reduced-density amorphous InGaZnO4 (ρ = 5.24 g cm⁻³), O atom (bonded to 1 In, 1 Ga and 2 Zn; 3.45 Å from the defect) at an O vacancy (charge 0; the missing O was bonded to 1 Ga and 3 Zn; nearest metals Ga at 1.6 Å, Zn at 1.7 Å, Zn at 2.5 Å, Zn at 2.6 Å and Zn at 3.7 Å) | r2SCAN (remark: not checked against measurements; a learned potential made the glass; with the core hole its sign may differ) | initial-state O 1s binding-energy shift (relative to its element's mean in the defect-free film) -0.54 eV | initial-state O 1s binding-energy shift (relative to the same atom without the defect) -0.20 eV
IrYSi in #62, geometry optimized at the r²SCAN level, axis convention b < a < c | r²SCAN + Boltzmann transport with a constant mean free path (remark: this method missed its lab check; the mean Hall coefficient's sign depends on the scattering that is assumed; the bands' parts of the mean Hall coefficient nearly cancel, so unequal scattering could change even its sign) | ordinary weak-field Hall coefficient at 295 K (negative if electron-like) (field along a) 2.89 ×10⁻¹⁰ m³/C | ordinary weak-field Hall coefficient at 295 K (negative if electron-like) (field along b) 1.13 ×10⁻¹⁰ m³/C | ordinary weak-field Hall coefficient at 295 K (negative if electron-like) (field along c) -7.17 ×10⁻¹⁰ m³/C | ordinary weak-field Hall coefficient at 295 K (negative if electron-like) (averaged over directions) -1.05 ×10⁻¹⁰ m³/C